otherwise H-terminated Si(001)-2×1, band of the symmetric Si-H stretch of SiH3 bonded to Si (one mode per cell) at the reacting site after the step Si2H6(g) → SiH3* + SiH3* (at neighbouring atoms of two dimers in one row (bare Si and bare Ge)), simulation cell of 2.4 nm²
functional: PBEsol
remark: not checked against measurements; the product may have lower forms
out-of-plane IR intensity per cell: 12 km/mol

β-Si3N4(0001) with 6.0 NH2 and 6.0 NH per nm², band of the symmetric C-H stretch of CH3 bonded to Si (3 modes per cell) at the reacting site after the step N-H* + SiMe3Cl → N-SiMe3* + HCl, 1.5 nm² cell
functional: r2SCAN+rVV10
remark: not checked against measurements; the product may have lower forms
out-of-plane IR intensity per cell: 3.8 km/mol

bare Mo(110), band of the rock of CH2 bonded to C and S (mixed with the rock of CH3 bonded to C; one mode per cell) at the reacting site after the step EtSH → SEt* + H* (EtSH dissociates at a bond to H), 1.1 nm² cell
functional: r2SCAN+rVV10
remark: not checked against measurements; the product may have lower forms
out-of-plane IR intensity per cell: 0.0 km/mol

α-cristobalite SiO2(101) with 4.9 single silanols per nm², band of the Hf-H stretch of HfH bonded to five C, N and O (one mode per cell) at the reacting site after the step O-Hf(C5H5)(NMe2)2* → O-HfH(C5H5)(NMe2)* + MeN=CH2 (earlier: HfCp(NMe2)3 binds at O-H and loses NMe2 as HNMe2), 1.6 nm² cell
functional: rev-vdW-DF2
remark: not checked against measurements; the product may have lower forms
out-of-plane IR intensity per cell: 110 km/mol

H-covered Ge(111), band of the scissor of AsH2 bonded to Ge (one mode per cell) at the reacting site after the step AsH3(g) + H* → AsH2* + H2(g) (at a surface Ge atom), 1.2 nm² cell
functional: r2SCAN+rVV10
remark: not checked against measurements; this method's intensities are noisy on Si and Ge, and weak ones by twofold or more; the product may have lower forms
out-of-plane IR intensity per cell: 1.9 km/mol

hydroxylated rutile SnO2(110), with 4.7 terminal OH and 4.7 bridging OH per nm², band of the O-H stretch of hydrogen-bonded OH bonded to two Sn (6 modes per cell), simulation cell of 1.3 nm²
functional: PBEsol
remark: not checked against measurements
out-of-plane IR intensity per cell: 310 km/mol

hydroxylated (-111) surface of monoclinic HfO₂ with 2.3 terminal OH/nm² and 2.3 bridging OH/nm², band of the O-H stretch of hydrogen-bonded OH bonded to two Hf (2 modes per cell) at the reacting site before the step O-H* + SiMe3(NMe2) → O-SiMe3* + HNMe2, simulation cell of 1.3 nm²
functional: PBEsol
remark: not checked against measurements
out-of-plane IR intensity per cell: 91 km/mol

(10-10) face of AlN whose topmost Al atoms each carry one NH₂ and whose topmost N atoms each carry one H, band of the rock of CH2 bonded to C and N (mixed with the rock of CH3 bonded to C; rock of CH3 bonded to N; the higher in wavenumber of 2 such; one mode per cell) at the reacting site after the step N-H* + Hf(NEtMe)4 → N-Hf(NEtMe)3* + HNEtMe, simulation cell of 0.9 nm²
functional: PBEsol
remark: not checked against measurements; the product may have lower forms
out-of-plane IR intensity per cell: 4.2 km/mol

α-Al₂O₃(0001) (hydroxylated, bridging OH: 15.3 nm⁻²), band of the C-C stretch of CH3 bonded to C (one mode per cell) at the reacting site after the step O-H* + Hf(MeCp)2Me(OMe) → O-Hf(MeCp)2(OMe)* + CH4, simulation cell of 1.4 nm²
functional: r2SCAN+rVV10
remark: not checked against measurements; the product may have lower forms
out-of-plane IR intensity per cell: 0.0 km/mol

clean Ru(0001), band of the antisymmetric deformation of CH3 bonded to Ru and Si (the lower in wavenumber of 2 such; 2 modes per cell) at the reacting site before the step Cl* + SiMe3* → SiMe3Cl (earlier: SiMe3Cl dissociates at its bond to Cl), simulation cell of 1.0 nm²
functional: PBEsol
remark: not checked against measurements
out-of-plane IR intensity per cell: 1.0 km/mol

hydrogen-covered (0001) face of 4H-SiC with bilayer-height steps, band of the C-H stretch of CH bonded to three Si (2 modes per cell) at the reacting site before the step H* + H* → H2(g) (at two neighbouring atoms of a step's edge (C-H and C-H); with very narrow terraces), simulation cell of 2.6 nm²
functional: r2SCAN+rVV10
remark: not checked against measurements
out-of-plane IR intensity per cell: 0.1 km/mol